Simulation summary

According to HSE06 hybrid DFT, the (112̄0) surface plane of SrHOBr [#186] (6.2 Å thick film) has a computed E_gap of 5.4 eV. According to r2SCAN meta-GGA, Li substituting for Si in 3C-SiC [#216] (1/27 substitution) has a substitutional energy of 5.4 eV. At the DFT-LDA level, PbSn₃S₄ [#6] shows an effective mass of electrons of 0.21 m_e. At the DFT-LDA level, Ru substituting for Ga in 2H β-GaSe (1/16 substitution) (remark: doubtful: it includes the strain energy of another functional's geometry) shows a substitutional energy of 2.8 eV.